First-principles data

* Co₂MnGe (space group Fm3̄m): r2SCAN+DMFT at 600 K with a fixed double counting, paramagnetic, with an assumed rate for phonons paramagnetic DMFT Seebeck coefficient at 600 K -29 uV/K
* FeAlSi (space group I4mm): r2SCAN+DMFT at 600 K with a fixed double counting, paramagnetic, with an assumed rate for phonons paramagnetic DMFT Seebeck coefficient at 600 K -64 uV/K